First-principles data

| crystal | space group | case | method | remark | result |
|---|---|---|---|---|---|
| HgZnSe2 | R3m | (11-20) surface | RPBE | relaxed again to a volume 10% larger than its try's | E_ads(H) from RPBE 0.85 eV |
| ullmannite-type NiSbSe | - | (201) surface plane, non-spin-polarized | DFT (r2SCAN) | - | electron work function 4.73 eV |
| kesterite-type copper cadmium tin sulfide | - | - | r²SCAN+rVV10 | - | V/N 20.9 Å3/atom |
| Al₂GeSe | P4̄m2 | - | r²SCAN+rVV10 | - | bulk modulus B 64 GPa |
| Hf₂InB | P6₃/mmc | - | DFT (r2SCAN) | - | bulk modulus B 109 GPa |
| Na₂MnF₈ | Pnma | - | hybrid DFT (HSE06) | - | computed min. direct gap 2.12 eV |
| Ag3ZnIn3 | R-3 | - | DFT (r2SCAN) | - | formation enthalpy -0.01 eV per atom |
| Li₂AcCu₉ | R3̄m | (022̄1) surface plane, slab: large | DFT (r2SCAN) | - | H adsorption energy (r2SCAN) -0.65 eV; S adsorption energy (r2SCAN) -2.82 eV; r2SCAN-calculated ΔΔE_ads(H − S) 2.17 eV |
| CoNiAs₂ | P3̄m1 | (011̄1) surface plane | DFT (r2SCAN) | - | γ_surf 1.07 J/m^2 |
| Sc₃RuSi₃ | Pnma | (102) surface plane | r²SCAN+rVV10 | - | γ_surf 1.90 J/m^2 |
| La₇HoAg₈O₁₆ | P1̄ | - | r²SCANh | 4f moments left out | magnetic moment per atom 0.00 μ_B/atom |
| Fe₃Pt₄Cu | P4/mmm | - | DFT (r2SCAN) | - | theoretical density 15.22 g/cm³; decomposition energy ΔEd (compound minus competing phases) 22 meV per atom; E_coh 5.39 eV per atom; N(EF) 0.59 per eV per atom |